First-principles data

pristine TiN(100), ZrCl4 adsorbed on a full inhibitor layer of aniline (bound by aniline → C6H6N* + ½ H2; 4.5 per nm²), simulation cell cross-section 1.78 nm²
functional: rev-vdW-DF2//r2SCAN+rVV10
remark: not checked against measurements
adsorption energy of the intact molecule, negative when bound: -0.28 eV

bare Cu(111), trihydrido(trimethylamine)aluminium adsorbed on a full inhibitor layer of butanethiol (bound by BuSH → C4H9S* + ½ H2; 6.1 per nm²), less one molecule per cell,, 1.48 nm² cell
functional: r2SCAN+rVV10
remark: not checked against measurements; it binds more strongly between the inhibitors
adsorption energy of the intact molecule, negative when bound: -0.40 eV

a-HfO2 with 6.7 F/nm², tricarbonyl(trimethylenemethane)ruthenium adsorbed on a full inhibitor layer of butanethiol (bound by BuSH + F* → C4H9S* + HF; 4.2 per nm²), simulation cell cross-section 1.19 nm²
functional: r2SCAN+rVV10
remark: not checked against measurements; one patch of a glass that a learned potential made; the slab has a lower form
adsorption energy of the intact molecule, negative when bound: -0.69 eV

amorphous Al2O3 with 7.2 OH per nm², MoCl5 adsorbed on a full inhibitor layer of octylphosphonic acid (bound by OctPO3H2 → OctPO3H2*; 4.5 per nm²), less one molecule per cell,, 1.11 nm² cell
functional: rev-vdW-DF2//r2SCAN+rVV10
remark: not checked against measurements; one patch of a glass that a learned potential made; the reference layer relaxed to a lower form; the slab has a lower form
adsorption energy of the intact molecule, negative when bound: -0.91 eV

Ru(0001)-(2×2)-O (0.25 ML, hcp sites), HfCl4 adsorbed on a full inhibitor layer of (dimethylamino)trimethylsilane (bound by SiMe3(NMe2) → SiC3H9* + C2H6N*; 1.1 per nm²), simulation cell cross-section 1.76 nm²
functional: optB88-vdW//r2SCAN+rVV10
remark: not checked against measurements; the inhibitors move aside, over an unknown barrier
adsorption energy of the intact molecule, negative when bound: -1.92 eV

bare (0001) face of cobalt, tricarbonyl(trimethylenemethane)ruthenium adsorbed on a full inhibitor layer of butylphosphonic acid (bound by BuPO3H2 → PC4H10O3* + ½ H2; 5.4 per nm²), simulation cell cross-section 1.47 nm²
functional: rev-vdW-DF2//r2SCAN+rVV10
remark: not checked against measurements
adsorption energy of the intact molecule, negative when bound: -0.28 eV

bare (110) face of tungsten, MoF6 adsorbed on a full inhibitor layer of butanal (bound by butanal → C4H7O* + ½ H2; 4.0 per nm²), simulation cell cross-section 1.48 nm²
functional: r2SCAN+rVV10
remark: not checked against measurements; the adsorbed precursor is ionized, so this holds only at about one per cell
adsorption energy of the intact molecule, negative when bound: -1.17 eV

methylated a-SiO2 (SiOCH model) with 2.8 Si-CH3 and 1.4 OH per nm², tricarbonyl(trimethylenemethane)ruthenium adsorbed on a full inhibitor layer of 1,3-diisopropylimidazol-2-ylidene (bound by IiPr + H* → C9H17N2*; 0.7 per nm²), simulation cell cross-section 1.45 nm²
functional: ωB97M-V//r2SCAN+rVV10
remark: not checked against measurements; one patch of a glass that a learned potential made; the slab may have a lower form
adsorption energy of the intact molecule, negative when bound: -0.60 eV

bare (110) face of molybdenum, MoF6 adsorbed on a full inhibitor layer of trimethoxy(propyl)silane (bound by Si(nPr)(OMe)3 → SiC5H13O2* + CH2O* + ½ H2; 2.0 per nm²), simulation cell cross-section 1.54 nm²
functional: rev-vdW-DF2//r2SCAN+rVV10
remark: not checked against measurements; it binds more strongly between the inhibitors; the adsorbed precursor is ionized, so this holds only at about one per cell
adsorption energy of the intact molecule, negative when bound: -1.72 eV

amorphous-like RuO2 layer on Ru(0001) with 3.8 surface OH per nm² (modelling Ru's native oxide), MoCl5 adsorbed on a full inhibitor layer of aniline (bound by aniline + OH* → C6H6N* + H2O; 3.8 per nm²), simulation cell cross-section 1.57 nm²
functional: rev-vdW-DF2//r2SCAN+rVV10
remark: not checked against measurements; its electronic state is in doubt; one patch of a glass that a learned potential made; the adsorbed precursor is ionized, so this holds only at about one per cell
adsorption energy of the intact molecule, negative when bound: -0.88 eV

amorphous WO3 with 4.1 OH per nm² (a model of tungsten's native oxide), carrying the product of O-H* + RuCpEt(CO)2 → O-Ru(C5H5)(CO)2* + C2H6, H2 adsorbed, simulation cell cross-section 1.46 nm²
functional: optB88-vdW//r2SCAN+rVV10
remark: not checked against measurements; one patch of a glass that a learned potential made; the precursor's own reaction is doubtful
adsorption energy of the intact molecule, negative when bound: -0.12 eV

bare cubic TaN(100), distorted, tricarbonyl(1,3-cyclohexadiene)ruthenium adsorbed, simulation cell cross-section 1.54 nm²
functional: r2SCAN+rVV10
remark: not checked against measurements; a structure isn't fully relaxed; the ideal slab's distortion is peculiar to this cell
adsorption energy of the intact molecule, negative when bound: -3.29 eV

amorphous MoO3 with 4.1 OH per nm² (a model of molybdenum's native oxide), bis(ethylcyclopentadienyl)ruthenium adsorbed on a full inhibitor layer of butylphosphonic acid (bound by BuPO3H2 + OH* → PC4H10O3* + H2O; 3.4 per nm²), less one molecule per cell,, 1.46 nm² cell
functional: optB88-vdW//r2SCAN+rVV10
remark: not checked against measurements; may be too low, as electrons probably enter the slab's coarsely sampled conduction band; one patch of a glass that a learned potential made; the reference layer relaxed to a lower form
adsorption energy of the intact molecule, negative when bound: -1.38 eV

OH-covered wurtzite CoO(0001) (5.7 bridging OH/nm²) as a model for the native oxide on Co, H2O adsorbed on a full inhibitor layer of butanethiol (bound by BuSH + OH* → C4H9S* + H2O; 5.7 per nm²), simulation cell cross-section 1.40 nm²
functional: optB88-vdW//r2SCAN+rVV10
remark: r2SCAN+rVV10 missed its lab check on layers' densities and losses; includes a rearrangement of the surface; this method nearly closes the oxide's gap
adsorption energy of the intact molecule, negative when bound: 0.07 eV